Simulation summary

- ordered KI1.5Cl0.5 (P-1): MS0 (remark: doubtful) CBM effective mass 0.80 m0
- CsRbCaCl2Br2 (I4mm): DFT (LDA) CBM effective mass 0.37 m0
- Rb2AcYTeS3 (Pm): DFT-PBEsol (remark: doubtful) CBM effective mass 0.53 m0
- Ba3MgO4 (Pm-3m): TASK CBM effective mass 0.37 m0
- Ag2ZrCl6 (R-3): rVV10 CBM effective mass 1.47 m0
- ordered Sn0.5Ge0.5S0.25Te0.25Se0.5 (Pm): rVV10 (remark: doubtful) CBM effective mass 0.28 m0
- TlMgScCl6 (P312): DFT (r2SCAN) (remark: doubtful) CBM effective mass 2.54 m0
- BaPdO3 (C2/m): DFT-PBEsol (remark: doubtful) CBM effective mass 1.07 m0